compound; case; theory; result
first intermediate of Si-Ge bond rupture in Si(GeH3)2(OH)-GeH3 (cluster representation of SiGe) by OH⁻ and N(CH3)4⁺ in water; "3 further explicit waters, etchant at 1 mol/L, its parts already together, associative path; at this point: adduct"; B3LYP-D4/C-PCM; Si–Ge_LG distance (LG: leaving group) 2.415 Å
second transition state (TS2) in the mechanism by which HF cleaves the Si–Ge bond of Si(GeH3)(OH)2-GeH3 (a cluster representing SiGe) in water; "2 further explicit waters, etchant at 1 mol/L, associative path; at this point: Si-Ge breaks"; B3LYP-D4/C-PCM; "Si–Ge_LG distance (LG: leaving group) 3.283 Å; imag. freq. (abs. value) 75 1/cm"
the first transition state in the aqueous cleavage of the Si-Ge bond of SiH2(OH)-GeH3 (a cluster model of SiGe) by NH2O⁻; "3 further explicit waters, etchant at 1 mol/L, associative path; at this point: Si-O forms and H transfer"; B3LYP-D4/C-PCM; "Si–Ge_LG distance (LG: leaving group) 2.388 Å; imag. freq. (abs. value) 100 1/cm; Si-O distance (forming bond) 2.417 Å; angle between the forming bond and the leaving-group bond 79 deg"
the second intermediate in the aqueous cleavage of the Si-Ge bond of Si(OH)3-Ge(GeH3)3 (a cluster model of SiGe) by F⁻; "3 further explicit waters, etchant at 1 mol/L, associative path; at this point: with the bond broken and a new group on the center"; B3LYP-D4/C-PCM; "Si–Ge_LG distance (LG: leaving group) 4.210 Å; new-bond length d(Si–F) 1.610 Å; ∠(new ligand–central atom–leaving group) 101 deg"
the first transition state in the aqueous oxidation of the Si-Ge bond of Si(OH)3-Ge(SiH3)3 (a cluster model of SiGe) by HO2⁻; "3 further explicit waters, etchant at 1 mol/L, multistep oxidation; at this point: Si-O forms"; B3LYP-D4/C-PCM; "Si–Ge_LG distance (LG: leaving group) 2.387 Å; imag. freq. (abs. value) 57 1/cm; Si-O distance (forming bond) 2.485 Å; angle between the forming bond and the leaving-group bond 75 deg"